DFT results

Calculations on 2H-WTe2 (space group P63/mmc) (carriers: holes) with HSE06 yield a minimum effective mass of holes over all directions at the HSE06 level of 0.32 m_e, a HSE06 hole effective mass along the heaviest direction of 3.05 m_e, an assured m*_DOS,h (HSE06) of 0.87 m_e, a p-type Fermi surface complexity factor calculated with the HSE06 hybrid functional of 2.6, an assured valence-band Fermi surface complexity factor Nv*K* from HSE06 of 2.6 and a min[E_VB1(k) − E_VB2(k)] for the top two valence bands near the VBM (HSE06) of 0.61 eV. With HSE06, we obtain for CuCdAlS3 (space group C222) (carriers: holes) a minimum effective mass of holes over all directions at the HSE06 level of 1.61 m_e, a HSE06 hole effective mass along the heaviest direction of 2.43 m_e, an assured m*_DOS,h (HSE06) of 2.28 m_e, a p-type Fermi surface complexity factor calculated with the HSE06 hybrid functional of 2.2, an assured valence-band Fermi surface complexity factor Nv*K* from HSE06 of 1.6 and a min[E_VB1(k) − E_VB2(k)] for the top two valence bands near the VBM (HSE06) of 0.03 eV. Calculations on In3AsP2 (space group Imm2) (carriers: holes) with HSE06 yield a minimum effective mass of holes over all directions at the HSE06 level of 0.30 m_e, a HSE06 hole effective mass along the heaviest direction of 0.77 m_e, an assured m*_DOS,h (HSE06) of 0.52 m_e, a p-type Fermi surface complexity factor calculated with the HSE06 hybrid functional of 1.2, an assured valence-band Fermi surface complexity factor Nv*K* from HSE06 of 1.2 and a min[E_VB1(k) − E_VB2(k)] for the top two valence bands near the VBM (HSE06) of 0.04 eV. Calculations on ordered Mg0.25Zn0.75O (space group Pmn21) (carriers: both) with HSE06 yield a minimum effective mass of holes over all directions at the HSE06 level of 2.09 m_e, a HSE06 hole effective mass along the heaviest direction of 2.93 m_e, an assured m*_DOS,h (HSE06) of 3.45 m_e, a p-type Fermi surface complexity factor calculated with the HSE06 hybrid functional of 1.6, an assured valence-band Fermi surface complexity factor Nv*K* from HSE06 of 1.6 and a min[E_VB1(k) − E_VB2(k)] for the top two valence bands near the VBM (HSE06) of 0.02 eV. With HSE06, we obtain for AgAlTe2 (space group I-42d) (carriers: holes) a minimum effective mass of holes over all directions at the HSE06 level of 0.36 m_e, a HSE06 hole effective mass along the heaviest direction of 0.64 m_e, an assured m*_DOS,h (HSE06) of 0.47 m_e, a p-type Fermi surface complexity factor calculated with the HSE06 hybrid functional of 0.9, an assured valence-band Fermi surface complexity factor Nv*K* from HSE06 of 0.9 and a min[E_VB1(k) − E_VB2(k)] for the top two valence bands near the VBM (HSE06) of 0.10 eV. Calculations on ordered BaHf0.75Ti0.25O3 (space group P4/mmm) (carriers: holes) with HSE06 yield a minimum effective mass of holes over all directions at the HSE06 level of 2.36 m_e, a HSE06 hole effective mass along the heaviest direction of 3.96 m_e, an assured m*_DOS,h (HSE06) of 3.86 m_e, a p-type Fermi surface complexity factor calculated with the HSE06 hybrid functional of 3.9, an assured valence-band Fermi surface complexity factor Nv*K* from HSE06 of 2.2 and a min[E_VB1(k) − E_VB2(k)] for the top two valence bands near the VBM (HSE06) of 0.00 eV. Calculations on AgIn2PSe2 (space group I-4m2) (carriers: holes) with HSE06 yield a minimum effective mass of holes over all directions at the HSE06 level of 0.52 m_e, a HSE06 hole effective mass along the heaviest direction of 0.86 m_e, an assured m*_DOS,h (HSE06) of 0.55 m_e, a p-type Fermi surface complexity factor calculated with the HSE06 hybrid functional of 0.9, an assured valence-band Fermi surface complexity factor Nv*K* from HSE06 of 0.9 and a min[E_VB1(k) − E_VB2(k)] for the top two valence bands near the VBM (HSE06) of 0.08 eV. Calculations on GaGeO3 (space group P-31m) (carriers: holes) with HSE06 yield a minimum effective mass of holes over all directions at the HSE06 level of 0.43 m_e, a HSE06 hole effective mass along the heaviest direction of 1.76 m_e, an assured m*_DOS,h (HSE06) of 1.73 m_e, a p-type Fermi surface complexity factor calculated with the HSE06 hybrid functional of 2.9, an assured valence-band Fermi surface complexity factor Nv*K* from HSE06 of 2.8 and a min[E_VB1(k) − E_VB2(k)] for the top two valence bands near the VBM (HSE06) of 1.02 eV. With HSE06, we obtain for PbGe2I6 (space group P-31m) (carriers: holes) a minimum effective mass of holes over all directions at the HSE06 level of 0.76 m_e, a HSE06 hole effective mass along the heaviest direction of 1.05 m_e, a HSE06 hole DOS mass of 0.90 m_e, an assured m*_DOS,h (HSE06) of 0.90 m_e, a p-type Fermi surface complexity factor calculated with the HSE06 hybrid functional of 0.9 and an assured valence-band Fermi surface complexity factor Nv*K* from HSE06 of 0.9. With HSE06, we obtain for AsInSeZn (space group Pmn21) (carriers: holes) a minimum effective mass of holes over all directions at the HSE06 level of 0.14 m_e, a HSE06 hole effective mass along the heaviest direction of 26.12 m_e, an assured m*_DOS,h (HSE06) of 0.75 m_e, a p-type Fermi surface complexity factor calculated with the HSE06 hybrid functional of 4.1, an assured valence-band Fermi surface complexity factor Nv*K* from HSE06 of 3.4 and a min[E_VB1(k) − E_VB2(k)] for the top two valence bands near the VBM (HSE06) of 0.17 eV.